Simulation summary

| Compound | System | Theory | Remark | Lower principal strain of the bottom electrode to fit the film (positive if tensile) [%] | Higher principal strain of the bottom electrode to fit the film (positive if tensile) [%] | Lower principal strain of the top electrode to fit the film (positive if tensile) [%] | Higher principal strain of the top electrode to fit the film (positive if tensile) [%] |
|---|---|---|---|---|---|---|---|
| shorted capacitor of wurtzite Al0.67Sc0.33N (0001) on Pt(111) and under Al(111) | 8 cation planes thick, ordered alloy with zigzag chains of the rarer cation, fcc Pt and fcc Al strained to fit the film, abrupt single-domain model | r2SCAN+rVV10 | not checked against measurements | 1.3 | 1.8 | 0.0 | 0.5 |